MnTi2Te6 in C2/m, no. 12; r2SCAN+rVV10; magnetization M: 0.4 μB/atom
CrGa2S4 in P-3m1, sheet, 1 layer; LDA; magnetization M: 0.3 μB/atom
Ni3Co4 in P63/m, no. 176, (0001) face, thickness t = 9.9 Å; PBEsol; magnetization M: 1.2 μB/atom
Fe2Sb3 in R-3c, no. 167, (10-11) face, thickness t = 10.4 Å; HISS; magnetization M: 1.0 μB/atom
Ta2FeS6 in C2/m, no. 12; SCAN+rVV10; magnetization M: 0.3 μB/atom
AlAg2Ti in P4/mmm, no. 123, (110) face, thickness t = 6.3 Å; PBEsol; magnetization M: 0.1 μB/atom
RhCo5Ni2 in Pmmn, (100) surface, 8.1 Å film; r2SCAN; magnetization M: 1.5 μB/atom
Cu2Co5 in Immm, no. 71, (100) face, thickness t = 6.2 Å; AM05; magnetization M: 1.2 μB/atom
MnSn4Te2Se3 in Cm; PBEsol; magnetization M: 0.5 μB/atom
RhCo3 in P4/mmm, (110) surface, 3.6 Å film; PBEsol; magnetization M: 1.6 μB/atom
KEuPdO3 in C2/m; r2SCAN; magnetization M: 1.0 μB/atom
EuPtGe in P213; PBEsol; magnetization M: 2.3 μB/atom
OsRb2F6 in Fm-3m, no. 225, (110) face, thickness t = 12.2 Å; r2SCAN; magnetization M: 0.2 μB/atom
ZrMnSrN3, thin film exposing the (110) face, thickness t ≈ 9 Å (ordered-cell indices), Ca substitution at the outermost Sr sites; HSE06; magnetization M: 0.3 μB/atom
Ni3Pt2RuCo in Imm2, no. 44; r2SCAN+rVV10; magnetization M: 0.8 μB/atom
FePt3Ni3 in R3m, (11-20) surface, 4.0 Å film; PBEsol; magnetization M: 1.0 μB/atom